Simulation summary

Within r2SCAN, a C dangling bond (backed by three Si) near the interface of nitrided SiO2 on 4H-SiC(11-20) (0.8 Å into the 4H-SiC from interface 2) (remark: one site in one model; the same calculation in HSE06 failed its lab check) is found to have a (0/-1) charge transition level above the VBM of 4H-SiC of 1.34 eV.